Within r²SCAN, Co2HfSi (space group P63/mmc) is found to have a formation enthalpy of -0.6 eV/atom.
Within r²SCAN, orthorhombic Fe1 Hf1 Si2 (space group No. 55) is found to have a formation enthalpy of -0.6 eV/atom.